Calculated properties

| Compound | Symmetry | Theory | Result |
|---|---|---|---|
| BaMg2AgSi | I4mm | r2SCAN meta-GGA | cell volume per atom 25 Å³/atom |
| TaTi2C | No. 65 | AM05 | average DOS within approximately ±0.2 eV of the Fermi level 0.759 states/eV per atom; average band velocity magnitude at E_F 2.584 10⁵ m/s |